Ag1 Dy1 La2 (I4/mmm, No. 139) | MACE-MPA-0 (machine-learned potential) | volume: 30.7 Å³ per atom
HgZn$_{3}$S$_{4}$ (Amm2), Imm2 atomic arrangement | PBEsol | volume: 20.7 Å³ per atom
MgTl$_{2}$HfTe$_{4}$ (P4/nbm) | TM | volume: 31.8 Å³ per atom
Ni$_{4}$V$_{2}$Ge$_{5}$ (Ibam) | r2SCAN | volume: 13.6 Å³ per atom